Simulation summary

| formula | symmetry | system | theory | remark | result |
|---|---|---|---|---|---|
| Ti₅B₂Se | I4/mcm | neutral hydrogen in an interstitial position, 32-atom cell, from the pure elements | GGA-PBEsol | - | defect formation enthalpy ΔHf -1.19 eV |
| Cd₃ZnS₃Te | P3m1 | (112̄0) slab, 10.3 Å film | HISS | doubtful: it includes the strain energy of another functional's geometry | surface energy σ 0.20 J m⁻² |
| PtPd₂Te₃Se₃ | R3 | freestanding sheet, 3 layers | rVV10 | - | electronic density of states near the Fermi level (within about 0.2 eV) 0.425 states/eV per atom |
| La₂Pt₈P | Cm | neutral missing platinum atom (site 5 of 5), 33-atom cell, from the pure elements | PET-MAD-S 1.6 (machine-learned potential) | - | defect formation enthalpy ΔHf 1.75 eV |
| NaLiMg₄In₂Se₈ | Pm | - | r2SCAN meta-GGA | doubtful | reciprocal of the direction-averaged inverse hole effective mass 1.001 m0 |
| Hf₂ZrSiC₄ | P3m1 | - | r2SCAN+SOC | doubtful: it includes the strain energy of another functional's geometry | E_f -0.35 eV atom⁻¹ |
| RhTaO₄ | P2/c | neutral copper in an interstitial position, 48-atom cell | r2SCAN+D3(BJ)-ATM | - | theoretical largest energy gap near the Fermi level 0.823 eV; theoretical highest occupied to lowest unoccupied eigenvalue gap 0.000 eV |
| Pb₂Se₅ | P1 | - | r2SCANh | - | theoretical largest energy gap near the Fermi level 0.829 eV; theoretical highest occupied to lowest unoccupied eigenvalue gap 0.829 eV |